niobium telluride (Nb₅Te₄) (I4/m); HISS; density of states within about 0.4 eV of the Fermi energy: 0.396 states/eV per atom
Pd-Cu-In compound PdCu₄In (F-43m), neutral palladium-on-indium antisite defect, 24 atoms per supercell; DFT-r2SCAN; density of states within about 0.4 eV of the Fermi energy: 0.369 states/eV per atom
Zr-Ir-Ga compound ZrIrGa₂ (Cmcm); N12 (remark: doubtful: it includes the strain energy of another functional's geometry); formation energy per atom: -0.82 eV per atom
TiBi (P4/nmm), sheet, 1 layer; rev-vdW-DF2; formation energy per atom: -0.11 eV per atom
Ta-Ti-W-Mo compound TaTiW₂Mo₂ (I4/mmm); DFT-r2SCAN; polycrystalline transverse sound velocity: 2.329 km/s; θD from the mean sound velocity: 309.9 K
yttrium scandium oxide (Y₇ScO₁₂) (Pm); DSH; calculated electronic band gap: 5.47 eV
Sc₄Al₂As₅Se (P1); DFT-r2SCAN; bulk modulus B: 77 GPa
gadolinium palladium silicide (GdPd₂Si₂) (Fmmm); HISS; density of states within about 0.4 eV of the Fermi energy: 0.350 states/eV per atom; spin polarization ratio near the Fermi energy: -5.72 %; maximum spin magnetic moment on a single atom: 7.110 μ_B
In-Ga-Bi compound InGa₄Bi (P6/mmm); PET-OMat-S (machine-learned potential) (remark: doubtful: it relaxed to a cell whose proportions differ from the given one's by over 8%); elastic tensor component C44: 7.14 GPa; Poisson's ratio (Hill): 0.399; longitudinal acoustic velocity (polycrystalline average): 2.936 km/s; polycrystalline transverse sound velocity: 1.204 km/s; θD from the mean sound velocity: 141.9 K
r-BN (R3m), neutral interstitial hydrogen, B-rich case, periodic cell with 64 atoms; DFT-r2SCAN (remark: doubtful: it includes the strain energy of another functional's geometry); E_f: 3.50 eV
Mg-Sc-Ni compound Mg₃ScNi₄ (P4/mmm), (110) face, 8.7 Å slab; BLYP; electron work function: 2.96 eV
Mg5AgSn4 (P4/mmm), (110) surface, 9.4 Å film; PET-OMAD-S (machine-learned potential); specific surface energy: 0.57 J/m^2
MgZn₂SeTe₂ (P3m1), neutral interstitial hydrogen, vs. pure elements, 24 atoms/cell; DFT-r2SCAN; E_f: 1.72 eV
epsilon-TiO, lithium incorporated on the titanium sublattice (3-fold site), 1 out of 18; GFN1-xTB (tight binding); density of states within about 0.4 eV of the Fermi energy: 1.048 states/eV per atom
iron aluminum silicide (Fe₂AlSi) (Pm-3m), neutral iron vacancy, 32 atoms per supercell; vdW-DF2; density of states within about 0.4 eV of the Fermi energy: 0.616 states/eV per atom; spin polarization ratio near the Fermi energy: -28.21 %; net spin magnetization integrated over the cell: 3.756 μ_B; maximum spin magnetic moment on a single atom: 1.601 μ_B
PdNb2S6 (C2/m), Cl substituting for S (site 1 of 3), 1 in 18; mBEEF (remark: doubtful: it includes the strain energy of another functional's geometry); ΔE_sub: -0.37 eV
Heusler NbCo2Al (Fm-3m), Mg substituting for Co, 6.25% Mg; DFT-r2SCAN; unit-cell parameter a: 5.963 Å; doped-site bond distance d_avg, averaged over the 8 nearest neighbours: 2.655 Å; change in average atomic volume: 1.661 %
NbRh3 (Pm-3m), (111) surface, 6.7 Å film; DFT-r2SCAN; specific surface energy: 2.57 J/m^2
La4Ni3O8 (I4/mmm), Se substituting for Ni (site 2 of 2), 1 in 6; DFT (LDA); density of states within about 0.4 eV of the Fermi energy: 0.357 states/eV per atom; net spin magnetization integrated over the cell: 1.899 μ_B; maximum spin magnetic moment on a single atom: 0.445 μ_B
hafnium niobium vanadium carbide (Hf₂Nb₂VC₅) (R3m), tungsten incorporated on the vanadium sublattice, 1 out of 4; DFT-r2SCAN; ΔE_sub: 0.71 eV
La-Al compound LaAl (Cmcm); DFT-r2SCAN; unit-cell parameter a: 9.481 Å; lattice constant b: 7.791 Å; cell parameter along the c axis: 5.751 Å
ordered WS₁.₅Se₀.₅ (Pc), neutral native tungsten interstitial, 48 atoms per supercell; HSE06+D3(BJ) (remark: doubtful); calculated widest band gap in the vicinity of the Fermi level: 0.658 eV
calcium palladium silver antimonide (Ca₂Pd₄AgSb₃) (P-4m2), neutral palladium-on-antimony antisite defect (4-fold site), vs. pure elements, 30 atoms/cell; DFT-PBEsol; E_f: 1.52 eV
Zr-Zn-Al compound Zr₂ZnAl (I4/mmm), gallium incorporated on the aluminum sublattice, 1 out of 8; DFT-PBEsol; density of states within about 0.4 eV of the Fermi energy: 0.729 states/eV per atom